Computed values

Calculations on Cd3SSeTe (P3m1, No. 156) with PBEsol yield a C44 of 12.51 GPa, a νH of 0.366, a vL (polycrystal) of 3.545 km/s, a S-wave velocity of the polycrystalline material of 1.630 km/s and a Debye temperature from elastic wave velocities of 178.1 K. With AM05, we obtain for barium monoferrite (BaFe2S4) a hole conductivity effective mass (directional harmonic mean) of 1.620 m_e and a highest spin magnetic moment among all atomic sites of 2.674 μ_B. With PBE, we obtain for LaHf2TaO8 (I-4) (remark: doubtful) a hole conductivity effective mass (directional harmonic mean) of 2.157 m_e. Calculations on CaSnTi2O6 (P4mm) with PBEsol (remark: doubtful) yield a hole conductivity effective mass (directional harmonic mean) of 0.658 m_e.